1. rock-salt ZnO: derived from AFQMC on cohesion (with the RPA's size correction) correlation contribution to E_coh 1.64 eV atom⁻¹